Simulation summary

Q: What does r²SCAN give for Sn_Cd in zincblende CdTe (charge state +2)?
A: The mean Bader charge on 4 Te atoms at 2.8 Å from the defect centre is -0.52 e and the mean Bader charge on 11 Cd atoms at 4.7 Å from the defect centre is 0.59 e.